DFT results

With DFT (r2SCAN), we obtain for orthorhombic InRuMg in Cmcm an interband imaginary permittivity ε″ at 3 eV of 12 and an interband imaginary permittivity ε″ at 5 eV of 9.1.
Calculations on Tb3Ni7B2 in P63/mmc with DFT (r2SCAN) yield an interband imaginary permittivity ε″ at 3 eV of 14 and an interband imaginary permittivity ε″ at 5 eV of 6.9.
With DFT (r2SCAN), we obtain for Cu2AgSn in Fm-3m an interband imaginary permittivity ε″ at 3 eV of 14 and an interband imaginary permittivity ε″ at 5 eV of 6.7.
With r²SCAN+rVV10, we obtain for Y6AsTe3S2 in C2/m an interband imaginary permittivity ε″ at 0.5 eV of 49, an interband imaginary permittivity ε″ at 0.75 eV of 37, an interband imaginary permittivity ε″ at 1 eV of 11, an interband imaginary permittivity ε″ at 1.25 eV of 5.7, an interband imaginary permittivity ε″ at 1.5 eV of 7.0 and an interband imaginary permittivity ε″ at 2 eV of 9.9.
With DFT (r2SCAN), we obtain for La8Mg2In in C2/m an interband imaginary permittivity ε″ at 3 eV of 8.6 and an interband imaginary permittivity ε″ at 5 eV of 3.5.
Calculations on cubic Tl$_{3}$Sm in Pm$\bar{3}$m with DFT (r2SCAN) yield an interband imaginary permittivity ε″ at 3 eV of 11 and an interband imaginary permittivity ε″ at 5 eV of 5.7.
Calculations on orthorhombic RuMg$_{2}$B$_{6}$ in Pbam with DFT (r2SCAN) yield an interband imaginary permittivity ε″ at 0.5 eV of 26, an interband imaginary permittivity ε″ at 0.75 eV of 19, an interband imaginary permittivity ε″ at 1 eV of 13, an interband imaginary permittivity ε″ at 1.25 eV of 9.9, an interband imaginary permittivity ε″ at 1.5 eV of 12 and an interband imaginary permittivity ε″ at 2 eV of 10.
Calculations on Ni2CuZn6 in P-3m1 with DFT (r2SCAN) yield an interband imaginary permittivity ε″ at 3 eV of 16 and an interband imaginary permittivity ε″ at 5 eV of 8.5.
With DFT (r2SCAN), we obtain for cubic Ag$_{2}$MgSc in Fm$\bar{3}$m an interband imaginary permittivity ε″ at 0.5 eV of 94, an interband imaginary permittivity ε″ at 0.75 eV of 41, an interband imaginary permittivity ε″ at 1 eV of 18, an interband imaginary permittivity ε″ at 1.25 eV of 11, an interband imaginary permittivity ε″ at 1.5 eV of 6.8 and an interband imaginary permittivity ε″ at 2 eV of 9.8.
With r²SCAN+rVV10, we obtain for tetragonal Ba$_{4}$NTe$_{2}$ in I4/mmm an interband imaginary permittivity ε″ at 0.5 eV of 18, an interband imaginary permittivity ε″ at 0.75 eV of 5.1, an interband imaginary permittivity ε″ at 1 eV of 1.7, an interband imaginary permittivity ε″ at 1.25 eV of 1.1, an interband imaginary permittivity ε″ at 1.5 eV of 1.5 and an interband imaginary permittivity ε″ at 2 eV of 0.99.
Calculations on tetragonal Ga$_{2}$RhNiLa in P4/nmm with DFT (r2SCAN) yield an interband imaginary permittivity ε″ at 0.5 eV of 70, an interband imaginary permittivity ε″ at 0.75 eV of 51, an interband imaginary permittivity ε″ at 1 eV of 31, an interband imaginary permittivity ε″ at 1.25 eV of 23, an interband imaginary permittivity ε″ at 1.5 eV of 21 and an interband imaginary permittivity ε″ at 2 eV of 19.
Calculations on β-TiFeH in Pmma with DFT (r2SCAN) yield an interband imaginary permittivity ε″ at 3 eV of 21 and an interband imaginary permittivity ε″ at 5 eV of 9.5.
Calculations on tetragonal ordered CaMg$_{0.5}$Zn$_{1.5}$Au$_{2}$ in P$\bar{4}$m2 with DFT (r2SCAN) yield an interband imaginary permittivity ε″ at 0.5 eV of 118, an interband imaginary permittivity ε″ at 0.75 eV of 72, an interband imaginary permittivity ε″ at 1 eV of 46, an interband imaginary permittivity ε″ at 1.25 eV of 31, an interband imaginary permittivity ε″ at 1.5 eV of 18 and an interband imaginary permittivity ε″ at 2 eV of 8.8.
With DFT (r2SCAN), we obtain for Mg2PdAg5 in Pbam an interband imaginary permittivity ε″ at 3 eV of 7.2 and an interband imaginary permittivity ε″ at 5 eV of 3.9.
With DFT (r2SCAN), we obtain for tetragonal AuCu$_{2}$Pd$_{5}$ in I4/mmm an interband imaginary permittivity ε″ at 3 eV of 9.1 and an interband imaginary permittivity ε″ at 5 eV of 5.2.
With DFT (r2SCAN), we obtain for tetragonal NbY$_{4}$N$_{5}$ in I4 an interband imaginary permittivity ε″ at 0.5 eV of 42, an interband imaginary permittivity ε″ at 0.75 eV of 11, an interband imaginary permittivity ε″ at 1 eV of 5.7, an interband imaginary permittivity ε″ at 1.25 eV of 3.0, an interband imaginary permittivity ε″ at 1.5 eV of 2.3 and an interband imaginary permittivity ε″ at 2 eV of 2.1.
Calculations on hexagonal Sm$_{5}$Ge$_{3}$C in P6$_{3}$/mcm with DFT (r2SCAN) yield an interband imaginary permittivity ε″ at 0.5 eV of 28, an interband imaginary permittivity ε″ at 0.75 eV of 23, an interband imaginary permittivity ε″ at 1 eV of 29, an interband imaginary permittivity ε″ at 1.25 eV of 17, an interband imaginary permittivity ε″ at 1.5 eV of 16 and an interband imaginary permittivity ε″ at 2 eV of 15.
Calculations on monoclinic Pt$_{3}$Si$_{4}$ in C2/m with DFT (r2SCAN) yield an interband imaginary permittivity ε″ at 0.5 eV of 40, an interband imaginary permittivity ε″ at 0.75 eV of 39, an interband imaginary permittivity ε″ at 1 eV of 20, an interband imaginary permittivity ε″ at 1.25 eV of 13, an interband imaginary permittivity ε″ at 1.5 eV of 12 and an interband imaginary permittivity ε″ at 2 eV of 12.
Calculations on tetragonal Au$_{2}$Cu$_{5}$Rh in I4/mmm with DFT (r2SCAN) yield an interband imaginary permittivity ε″ at 3 eV of 9.7 and an interband imaginary permittivity ε″ at 5 eV of 6.3.
Calculations on tetragonal Ag$_{5}$Te$_{4}$ in I4/m with DFT (r2SCAN) yield an interband imaginary permittivity ε″ at 3 eV of 8.5 and an interband imaginary permittivity ε″ at 5 eV of 6.7.
Calculations on tetragonal ordered SrIr$_{2}$Sb$_{0.5}$As$_{1.5}$ in P$\bar{4}$m2 with DFT (r2SCAN) yield an interband imaginary permittivity ε″ at 0.5 eV of 42, an interband imaginary permittivity ε″ at 0.75 eV of 36, an interband imaginary permittivity ε″ at 1 eV of 29, an interband imaginary permittivity ε″ at 1.25 eV of 25, an interband imaginary permittivity ε″ at 1.5 eV of 24 and an interband imaginary permittivity ε″ at 2 eV of 13.
With DFT (r2SCAN), we obtain for triclinic Ga$_{3}$Au$_{2}$Mg$_{4}$ in P$\bar{1}$ an interband imaginary permittivity ε″ at 3 eV of 11 and an interband imaginary permittivity ε″ at 5 eV of 2.7.
Calculations on orthorhombic Ga$_{2}$In$_{8}$Mg in Cmmm with DFT (r2SCAN) yield an interband imaginary permittivity ε″ at 3 eV of 4.9 and an interband imaginary permittivity ε″ at 5 eV of 1.2.
Calculations on monoclinic Al$_{3}$Y$_{2}$Si$_{2}$ in C2/m with DFT (r2SCAN) yield an interband imaginary permittivity ε″ at 3 eV of 20 and an interband imaginary permittivity ε″ at 5 eV of 8.6.
With DFT (r2SCAN), we obtain for orthorhombic Sc$_{3}$Ge$_{7}$ in Cmmm an interband imaginary permittivity ε″ at 0.5 eV of 88, an interband imaginary permittivity ε″ at 0.75 eV of 63, an interband imaginary permittivity ε″ at 1 eV of 55, an interband imaginary permittivity ε″ at 1.25 eV of 43, an interband imaginary permittivity ε″ at 1.5 eV of 42 and an interband imaginary permittivity ε″ at 2 eV of 30.
With DFT (r2SCAN), we obtain for Y3Sc4Pd4 in Immm an interband imaginary permittivity ε″ at 3 eV of 8.4 and an interband imaginary permittivity ε″ at 5 eV of 8.7.
With DFT (r2SCAN), we obtain for HfNi6Si4 in P-6m2 an interband imaginary permittivity ε″ at 3 eV of 13 and an interband imaginary permittivity ε″ at 5 eV of 10.
With DFT (r2SCAN), we obtain for cubic AlIrCoSc in F$\bar{4}$3m an interband imaginary permittivity ε″ at 0.5 eV of 44, an interband imaginary permittivity ε″ at 0.75 eV of 60, an interband imaginary permittivity ε″ at 1 eV of 53, an interband imaginary permittivity ε″ at 1.25 eV of 48, an interband imaginary permittivity ε″ at 1.5 eV of 32 and an interband imaginary permittivity ε″ at 2 eV of 13.
With DFT (r2SCAN), we obtain for tetragonal WTiN$_{2}$ in P4/mmm an interband imaginary permittivity ε″ at 0.5 eV of 98, an interband imaginary permittivity ε″ at 0.75 eV of 52, an interband imaginary permittivity ε″ at 1 eV of 28, an interband imaginary permittivity ε″ at 1.25 eV of 17, an interband imaginary permittivity ε″ at 1.5 eV of 13 and an interband imaginary permittivity ε″ at 2 eV of 5.8.
With DFT (r2SCAN), we obtain for orthorhombic Al$_{2}$Zn$_{9}$Y$_{3}$ in Immm an interband imaginary permittivity ε″ at 3 eV of 13 and an interband imaginary permittivity ε″ at 5 eV of 8.2.
With DFT (r2SCAN), we obtain for trigonal Cr$_{3}$Mo$_{2}$V$_{4}$ in P$\bar{3}$m1 an interband imaginary permittivity ε″ at 3 eV of 27 and an interband imaginary permittivity ε″ at 5 eV of 12.
Calculations on tetragonal Y$_{4}$CaTe$_{5}$ in I4/m with r²SCAN+rVV10 yield an interband imaginary permittivity ε″ at 0.5 eV of 37, an interband imaginary permittivity ε″ at 0.75 eV of 7.2, an interband imaginary permittivity ε″ at 1 eV of 3.2, an interband imaginary permittivity ε″ at 1.25 eV of 2.2, an interband imaginary permittivity ε″ at 1.5 eV of 1.9 and an interband imaginary permittivity ε″ at 2 eV of 2.0.